Within MACE-MPA-0 (machine-learned potential), ordered Tl3Ta0.5Nb0.5Se4 (space group No. 215) is found to have a Hill shear modulus of 7.20 GPa, an isotropic Young's modulus in the Voigt–Reuss–Hill (VRH) scheme of 19.43 GPa, a maximum zone-centre phonon frequency ω_max of the modelled cell of 287.0 cm⁻¹, an energy of mixing ΔE_mix (reference states: Tl3NbSe4 and Tl3TaSe4, both in space group I-43m) of 0.454 meV atom⁻¹, a Poisson's ratio (Voigt–Reuss–Hill average) of 0.350 and a longitudinal sound velocity v_l (polycrystalline) of 2.095 km s⁻¹. Cs2SrPbF6 (space group No. 225) was studied in PBE0@PBE, where its computed E_gap equals 7.01 eV. Within rev-vdW-DF2, BaCu2As2 (space group No. 139) (remark: doubtful: it includes the strain energy of another functional's geometry) is found to have a heat of formation of -0.49 eV atom⁻¹. TiV3O8 (space group No. 10) was studied in GGA-PBE, where its volume per atom equals 10.2 Å³/atom. Within PBE+D3(BJ), a sheet of PdTaNbSe6 (space group No. 8) (1 layer) is found to have an E_vac − E_F of 5.15 eV. A (100) film of ordered Zr0.5Ti0.5Si (about 8 Å thick (on the ordered crystal's own axes), with Ta for the outermost Ti) was studied in WC, where its density of states within about 0.2 eV of the Fermi energy equals 0.628 states/eV per atom. tetragonal WSi2(110) surface (space group No. 139) (11.4 Å film) was studied in GGA-PBEsol, where its average nearest-neighbor distance ⟨d_NN⟩ equals 2.536 Å, its film thickness (nucleus to nucleus) equals 9.143 Å and its minimum distance between any two atoms equals 2.495 Å. Within rev-vdW-DF2, a neutral W-on-Mo antisite defect (W_Mo) (site 1 of 2) in ordered W0.25Mo0.75Te2 (space group No. 44) (24-atom cell, from the pure elements) is found to have an E_form of 0.60 eV. corundum-type Ga2O3(0001) surface (4.5 Å film) was studied in rSCAN (remark: doubtful: it includes the strain energy of another functional's geometry), where its surface energy σ equals 1.57 J/m^2. Within SevenNet-0 (machine-learned potential), a neutral As vacancy (V_As) (site 2 of 2) in ordered AlP0.25As0.75 (space group No. 38) (32-atom cell, from the pure elements) is found to have an E_form of 3.37 eV. Cd on the Zn site (Cd_Zn) (site 5 of 5) in ZnS (space group No. 8) (1 in 15) was studied in MACE-MPA-0 (machine-learned potential), where its substitution energy E_sub equals 0.47 eV. NiAl5 (space group C2/m) was studied in r²SCAN, where its density of states within about 0.2 eV of the Fermi energy equals 0.362 states/eV per atom.